Formula, Case, Theory, Remark, Result
wurtzite AlN with Zn on 18.8% of the cation sites and compensating vacancies on 6.25% of the N sites, "stress-free, one quasi-random Al39Zn9N45 cell, single domain", r²SCAN+rVV10, not checked against measurements, "piezoelectric modulus e33 1.40 C m⁻²; piezoelectric modulus e31 -0.50 C m⁻²; piezoelectric modulus e15 -0.29 C m⁻²; clamped-film piezoelectric coefficient e31,f -0.96 C m⁻²"
polar orthorhombic (Pca21) Hf0.5Zr0.5O2 with La on 12.5% of the cation sites and compensating vacancies on 3.12% of the O sites, "(001) film at 0% biaxial strain, one quasi-random Hf14Zr14La4O62 cell, single domain, axis 1 the long one and 3 along the polarization as counted from fluorite", r²SCAN, not checked against measurements, piezoelectric modulus e33 -0.49 C m⁻²; piezoelectric modulus e31 -1.04 C m⁻²; piezoelectric modulus e32 -1.48 C m⁻²; piezoelectric modulus e15 -0.07 C m⁻²; piezoelectric modulus e24 0.55 C m⁻²
polar Pca2₁ phase of Hf0.5Zr0.5O2 with 18.8 cat.% Sm and compensating vacancies on 4.69% of O sites, "zero stress, single Hf13Zr13Sm6O61 SQS, single domain, axis 1 ∥ long axis, axis 3 ∥ P (fluorite reference)", r²SCAN, not checked against measurements; the polar phase is strongly distorted; a more distorted form of the stress-free polar phase is lower, piezoelectric modulus e33 -0.60 C m⁻²; piezoelectric modulus e31 -0.04 C m⁻²; piezoelectric modulus e32 -0.51 C m⁻²; piezoelectric modulus e15 0.03 C m⁻²; piezoelectric modulus e24 0.64 C m⁻²
polar Pca2₁ phase of Hf0.5Zr0.5O2 with 3.12 cat.% Ca and compensating vacancies on 1.56% of O sites, "film orientation (111), biaxial strain +3%, alloy model: one Zr16Hf15CaO63 SQS, domain state: single, tensor axes: 1 = long axis, 3 = P direction from the fluorite reference", DFT-LDA, not checked against measurements, piezoelectric modulus e33 -1.09 C m⁻²; piezoelectric modulus e31 -1.69 C m⁻²; piezoelectric modulus e32 -1.57 C m⁻²; piezoelectric modulus e15 -0.24 C m⁻²; piezoelectric modulus e24 0.93 C m⁻²
polar orthorhombic (Pca21) Hf0.5Zr0.5O2, "film orientation (111), biaxial strain +2%, alloy model: one Hf16Zr16O64 SQS, domain state: single, tensor axes: 1 = long axis, 3 = P direction from the fluorite reference", GGA-PBEsol, not checked against measurements, piezoelectric modulus e33 -1.42 C m⁻²; piezoelectric modulus e31 -2.39 C m⁻²; piezoelectric modulus e32 -1.80 C m⁻²; piezoelectric modulus e15 -0.41 C m⁻²; piezoelectric modulus e24 0.75 C m⁻²
"HfO2 in the polar orthorhombic Pca2_1 structure with La replacing 6.25% and Gd replacing 6.25% of the cations, charge-balanced by vacancies on 3.12% of the O sites", "zero stress, single Hf28La2Gd2O62 SQS, single domain, axis 1 ∥ long axis, axis 3 ∥ P (fluorite reference)", DFT-LDA, not checked against measurements, piezoelectric modulus e33 -0.71 C m⁻²; piezoelectric modulus e31 0.45 C m⁻²; piezoelectric modulus e32 -0.84 C m⁻²; piezoelectric modulus e15 0.21 C m⁻²; piezoelectric modulus e24 0.98 C m⁻²
"Hf0.5Zr0.5O2 (polar orthorhombic, No. 29) doped with Y and W on 12.5% and 6.25% of the cation sites respectively", "zero stress, single Hf13Zr13Y4W2O64 SQS, single domain, axis 1 ∥ long axis, axis 3 ∥ P (fluorite reference)", r²SCAN, not checked against measurements, piezoelectric modulus e33 -1.68 C m⁻²; piezoelectric modulus e31 -2.41 C m⁻²; piezoelectric modulus e32 -1.73 C m⁻²; piezoelectric modulus e15 -0.38 C m⁻²; piezoelectric modulus e24 0.55 C m⁻²
"La,H-codoped polar orthorhombic ZrO2 (Pca2₁) with La on 6.25% of cation sites and H on 3.12% of anion sites", "zero stress, single Zr30La2O62H2 SQS, single domain, axis 1 ∥ long axis, axis 3 ∥ P (fluorite reference)", GGA-PBEsol, not checked against measurements, piezoelectric modulus e33 -1.56 C m⁻²; piezoelectric modulus e31 -1.55 C m⁻²; piezoelectric modulus e32 -1.68 C m⁻²; piezoelectric modulus e15 -0.26 C m⁻²; piezoelectric modulus e24 0.68 C m⁻²
Te-doped polar orthorhombic Hf0.5Zr0.5O2 (Pca2₁) with Te on 12.5% of cation sites, "zero stress, single Hf14Zr14Te4O64 SQS, single domain, axis 1 ∥ long axis, axis 3 ∥ P (fluorite reference)", GGA-PBEsol, not checked against measurements; functionals disagree widely, piezoelectric modulus e33 -0.84 C m⁻²
B-doped wurtzite Ga0.75Sc0.25N with B on 4.17% of cation sites, "zero stress, one Ga34Sc12B2N48 special quasirandom structure (SQS), single-domain", GGA-PBEsol, not checked against measurements, "piezoelectric modulus e33 1.46 C m⁻²; piezoelectric modulus e31 -0.50 C m⁻²; piezoelectric modulus e15 -0.24 C m⁻²; clamped-film piezoelectric coefficient e31,f -1.18 C m⁻²"
polar Pca2₁ phase of ZrO2 with 12.5 cat.% Er and compensating vacancies on 3.12% of O sites, "zero stress, single Zr28Er4O62 SQS, single domain, axis 1 ∥ long axis, axis 3 ∥ P (fluorite reference)", r²SCAN+rVV10, not checked against measurements; a more distorted form of the stress-free polar phase is lower, piezoelectric modulus e33 -1.06 C m⁻²; piezoelectric modulus e31 -0.37 C m⁻²; piezoelectric modulus e32 -1.31 C m⁻²; piezoelectric modulus e15 0.03 C m⁻²; piezoelectric modulus e24 0.77 C m⁻²
"ZrO2 in the polar orthorhombic Pca2_1 structure with Y replacing 6.25% and Ti replacing 3.12% of the cations, charge-balanced by vacancies on 1.56% of the O sites", "zero stress, single Zr29Y2TiO63 SQS, single domain, axis 1 ∥ long axis, axis 3 ∥ P (fluorite reference)", GGA-PBEsol, not checked against measurements; functionals disagree widely, piezoelectric modulus e33 -1.38 C m⁻²